First-principles data

Q: What does r²SCAN give for Sr3Ca2Mg (Cmmm)?
A: The resistivity times mean free path along worst axis is 32.8 ×10⁻¹⁶ Ω m².